DFT results

Q: What does TASK give for interstitial H near the interface of SiO2 with the polar 4H-SiC faces, (0001) and (000-1) (0.3 Å into the amorphous SiO2 from interface 2, the C face, (000-1), of 4H-SiC against SiO2, bonded to 1 C + 1 Si at charge +1, bonded to 1 Si at charge -1) (remark: one site in one model; not converged with the cell's size; its depth differs with its charge; the same calculation in HSE06 missed its lab check)?
A: The transition level above valence band of 4H-SiC (0/-1) is 1.89 eV.